Calculated properties

- HfMnPt6 (space group P4/mmm): r²SCAN reflectance (450 nm) 59 %, reflectance (550 nm) 60 %, reflectance (633 nm) 57 %, reflectance (650 nm) 57 %